Calculated properties

| formula | case | functional | remark | Fermi-level-independent charge state within the band gap of Si [e] |
|---|---|---|---|---|
| oxygen vacancy (V_O) in the vicinity of the SiO₂/Si(110) interface | z = 5.5 Å into a-SiO₂ (z = 0 at interface 2), bonding neighbors: 2 Si | r²SCAN | one site in one model; shallow levels aren't counted | 0.00 |